{"compound": "Sr3Ca2Sb3", "space_group": "P63/mcm", "method": "r2SCAN+rVV10", "states at the Fermi level per eV per atom of its element (Sr 4d)": 0.031, "states at the Fermi level per eV per atom of its element (Ca 3d)": 0.003, "states at the Fermi level per eV per atom of its element (Sb 5s)": 0.001, "states at the Fermi level per eV per atom of its element (Sb 5p)": 0.003}
{"compound": "orthorhombic Sr2NiPt2", "space_group": "Immm", "method": "r²SCAN", "states at the Fermi level per eV per atom of its element (Sr 4d)": 0.21, "states at the Fermi level per eV per atom of its element (Ni 3d)": 0.85, "states at the Fermi level per eV per atom of its element (Pt 5d)": 0.25}
{"compound": "tetragonal Ba2MgAg3Zn4", "space_group": "P-4m2", "method": "r²SCAN", "states at the Fermi level per eV per atom of its element (Ba 5d)": 0.92, "states at the Fermi level per eV per atom of its element (Ag 4d)": 0.031, "states at the Fermi level per eV per atom of its element (Zn 3d)": 0.005}
{"compound": "orthorhombic Au6SnSb2", "space_group": "Fdd2", "method": "r²SCAN", "states at the Fermi level per eV per atom of its element (Au 5d)": 0.099, "states at the Fermi level per eV per atom of its element (Sn 5s)": 0.073, "states at the Fermi level per eV per atom of its element (Sn 5p)": 0.37, "states at the Fermi level per eV per atom of its element (Sb 5s)": 0.037, "states at the Fermi level per eV per atom of its element (Sb 5p)": 0.55}
{"compound": "tetragonal Y4ZrPd15", "space_group": "P4/mmm", "method": "r²SCAN", "states at the Fermi level per eV per atom of its element (Y 4d)": 0.33, "states at the Fermi level per eV per atom of its element (Zr 4d)": 0.46, "states at the Fermi level per eV per atom of its element (Pd 4d)": 0.090}
{"compound": "CaMgBi2", "space_group": "P4/nmm", "method": "r2SCAN+rVV10", "states at the Fermi level per eV per atom of its element (Ca 3d)": 0.30, "states at the Fermi level per eV per atom of its element (Bi 6s)": 0.013, "states at the Fermi level per eV per atom of its element (Bi 6p)": 0.30}
{"compound": "orthorhombic V5Fe6Zn", "space_group": "Immm", "method": "r²SCAN", "states at the Fermi level per eV per atom of its element (V 3d)": 0.74, "states at the Fermi level per eV per atom of its element (Fe 3d)": 0.94, "states at the Fermi level per eV per atom of its element (Zn 3d)": 0.027}
{"compound": "monoclinic Ba2Pd6AuSi", "space_group": "C2/m", "method": "r²SCAN", "states at the Fermi level per eV per atom of its element (Ba 5d)": 0.21, "states at the Fermi level per eV per atom of its element (Pd 4d)": 0.17, "states at the Fermi level per eV per atom of its element (Au 5d)": 0.063, "states at the Fermi level per eV per atom of its element (Si 3p)": 0.58}